First-principles data

## lithium osmate (112̄0) surface (R3̄c), thickness t = 5.1 Å
GGA-PBEsol results
specific surface energy: 1.4 J/m²